{"formula": "gaseous MoCl5(NHtBu)", "case": "name: (tert-butylamido)pentachloromolybdenum", "xc": "binary-encounter-Bethe (BEB) theory on Hartree-Fock orbitals with an ωB97M-V threshold", "remark": "not checked against measurements; Hartree-Fock's electronic state may differ from DFT's", "total electron-impact ionization cross section at 70 eV [Å²]": 30.7, "total electron-impact ionization cross section at 100 eV [Å²]": 29.9, "total electron-impact ionization cross section at 200 eV [Å²]": 23.7, "total electron-impact ionization cross section at 500 eV [Å²]": 13.9, "total electron-impact ionization cross section at 1000 eV [Å²]": 8.39}
{"formula": "cross-layer Cl_SV_S complex in suspended monolayer 2H-MoS2", "xc": "rev-vdW-DF2", "remark": "a lower bound, as the guest's own compounds aren't counted; not checked against measurements", "formation energy when neutral (Mo-rich, with Cl from Cl2 gas) [eV]": 0.73, "formation energy when neutral (S-rich, with Cl from Cl2 gas) [eV]": 3.40}
{"formula": "perovskite cell of 4 SrTiO3 units with co-substitution of 1 Sr by Na and 1 O by F", "case": "lowest-energy configuration found, zero stress, space group Cm, pseudocubic axes with a ≤ b ≤ c", "xc": "r²SCAN+rVV10", "remark": "not checked against measurements; the cell is polar, so this may be a frozen ferroelectric's response; omits the quantum motion that keeps real SrTiO3 non-polar; includes local shifts around the defects", "ionic polarization from formal charges [μC/cm²]": 16.6}
{"formula": "gaseous GaCl(OiPr)", "case": "name: chloro(isopropoxo)gallium", "xc": "ωB97X-D3(BJ)", "Ga-Cl distance [Å]": 2.161, "Ga-O distance [Å]": 1.793, "Cl-Ga-O angle [degrees]": 114}
{"formula": "gas-phase dissociation GaHMe⁻ → GaH⁻ + CH3", "xc": "ωB97M-V//ωB97X-D3(BJ)", "remark": "not checked against measurements", "dissociation energy at 0 K [eV]": 2.41}
{"formula": "Ti2PbC MAX phase", "xc": "PBEsol + Boltzmann transport", "remark": "the same calculation in r2SCAN missed its lab check", "phonon-limited resistivity at 673 K (along a) [μΩ cm]": 34.4, "phonon-limited resistivity at 673 K (along c) [μΩ cm]": 116, "phonon-limited resistivity at 673 K (averaged over directions) [μΩ cm]": 45.0}
{"formula": "substitutional F at the O site in a-InGaZnO with In:Ga:Zn = 4:2:3", "case": "site bonds in the undoped host: Ga–O 1.83 Å, Zn–O 2.03 Å, In–O 2.18 Å, EF = E_VBM + Eg, atomic references ½F2 and ½O2", "xc": "HSE06", "remark": "a learned potential made the glass; not checked against measurements; one site in one model", "formation energy (charge +1) [eV]": -1.12, "formation energy (charge -1) [eV]": 1.08}
{"formula": "Σ17 (334)[1-10] symmetric tilt grain boundary in bcc Mo", "xc": "r2SCAN", "shortest Mo-Mo distance [Å]": 2.43}
{"formula": "TiN(111) surface with 1 ML of NH at the lattice positions of the next N layer", "case": "RuO4 adsorbed, A = 0.93 nm², P = 10 Pa", "xc": "transition-state theory on r²SCAN+rVV10", "remark": "not checked against measurements; a structure isn't fully relaxed; includes a rearrangement of the surface", "log10 of the equilibrium fractional coverage by the intact molecule, ignoring reactions (250 °C)": 0.0}
{"formula": "amorphous InGaZnO4 generated with a cooling rate of 270 K/ps", "case": "O atom (bonded to 1 In, 1 Ga and 2 Zn; 3.36 Å from the defect) (the lower in coupling of 2 such) at an O vacancy (charge 0; the missing O was bonded to 2 In and 1 Zn; nearest metals Zn at 1.7 Å, In at 1.9 Å, In at 2.4 Å, Zn at 2.9 Å and Zn at 3.1 Å)", "xc": "r2SCAN", "remark": "such values missed their lab check; a learned potential made the glass", "quadrupole coupling C_Q of ¹⁷O [MHz]": -3.28, "field-gradient asymmetry η": 0.82}
{"formula": "a-Al2O3 (7.2 OH/nm²)", "case": "reaction phenol → OPh* + H* (by O-H scission), A = 1.11 nm², P = 10 Pa", "xc": "transition-state theory on HSE06-D3(BJ)//r²SCAN+rVV10", "remark": "r2SCAN+rVV10 missed its lab check on sticking probabilities; a lower path may exist; includes a surface proton's move; one patch of a glass that a learned potential made; the slab has a lower form; with estimated vibrations", "log10 of the rate constant of the reaction from the adsorbed state in s⁻¹ (250 °C)": 4.6}
{"formula": "a free-standing (-111) film of 6 cation layers cut from monoclinic (P21/c) HfO2", "case": "bare, doped with 1 La for Hf and 1 interstitial H per 44 Å² cell, dopants in the outermost cation layer", "xc": "r²SCAN+rVV10", "remark": "not checked against measurements", "solution energy (taking up hexagonal La2O3 and H2O and giving off monoclinic HfO2) [eV per La]": -1.959, "change on doping in the vacuum-level step (face near the dopants minus far face) [eV]": -1.39}